At the harmonic transition-state theory on rev-vdW-DF2 level, the reaction NH3* + Cl* → NH2* + HCl* on Al-terminated θ-CuAl2(001) (remark: this method missed its lab check on barriers) shows a log10 of the backward rate constant in s⁻¹ (300 °C, per site at unit coverages) of 7.4.

According to harmonic transition-state theory on r²SCAN+rVV10//rev-vdW-DF2, the surface reaction Mo(NH2)(ads) → Mo(NH)(ads) + H(ads) on the Mo/N-terminated (001) plane of β-Mo2N (remark: the same calculation in rev-vdW-DF2 missed its lab check on barriers; the program warned about an electronic state) has a log10 of the backward rate constant in s⁻¹ (300 °C, per site at unit coverages) of 2.3.

According to harmonic transition-state theory on optB88-vdW//rev-vdW-DF2, the elementary step SiH3N(C(CH3)(NCH3))(CH3)* → SiH3* + Me-amd* on the (0001) surface of ruthenium (Me-amd: N,N'-dimethylacetamidinate) (remark: the same calculation in rev-vdW-DF2 missed its lab check on barriers; it probably has a faster way to split; only an estimate, as no saddle converged; a reactant or product has no intact minimum) has a log10 of the backward rate constant in s⁻¹ (300 °C, per site at unit coverages) of 1.4.

According to harmonic transition-state theory on rev-vdW-DF2, the reaction MoO2(CH3)I* + H* → MoO2I* + CH4* on Mo(110) (remark: this method missed its lab check on barriers; a bond is so stretched that an adsorbate may be little more than its pieces; the saddle is only one stage's, and another may be higher; DFT didn't follow the whole path) has a log10 of the backward rate constant in s⁻¹ (300 °C, per site at unit coverages) of 6.8.